PBEsol run on single W adatom on Cu(111) with Mn in a quarter of its top layer (remark: functionals disagree on its spin; the added element's arrangement is assumed) finished: nearest Cu neighbor distance in the transition-state geometry of the most favorable hop = 2.32 Å, height h at the TS of the most favorable hop, above the top atom of the clean surface = 1.56 Å, Bader charge in the transition state (TS) of the easiest hop = 0.16 e, magnitude of the adatom's Hirshfeld magnetic moment (spin only) at the easiest hop's transition state = 2.20 μ_B